We ran r²SCAN on Mn2Hf(CN2)N2 in P2/c, No. 13 and found that its shear modulus μ is 52 GPa and its Young's modulus of elasticity is 140 GPa.

When Cs2K2PtC2I2 in C2/m is calculated with r2SCAN+rVV10, the theoretical density is 4.13 g/cm3, the signed distance to the hull of all other phases (positive above) is 80 meV per atom and the cohesion energy is 3.89 eV per atom.

We ran r2SCAN+rVV10 on Cu3InO3 in Pnna and found that its net spin moment is 0.0 μB/atom.

When NiAl2 in Fm-3m, No. 225 is calculated with r²SCAN, the theoretical density is 4.17 g/cm3, the cohesion energy is 4.39 eV per atom and the density of states at the Fermi level is 0.415 per eV per atom.